DFT results

Crystal; Symmetry; System; Functional; Result
Mo2CrWZr2; C2/m; -; PET-OMat-S (machine-learned potential); E_f -0.10 eV/atom
GeBiSbTe4; P21/m; -; r2SCAN+rVV10; effective mass of electrons 0.11 m_0
Mg4PbP2As2; P4/mmm; Ge substituting for As (4-fold site), 1 in 8; DFT-r2SCAN; "lattice parameter along the a axis 4.390 Å; c lattice constant 11.50 Å; avg. dopant–NN distance (4 neighbors) 3.191 Å; change in cell volume per atom 0.165 %"
Zn11CoMg; P-1; -; DFT-PBEsol; DOS near EF (about ±0.4 eV) 0.349 states/eV per atom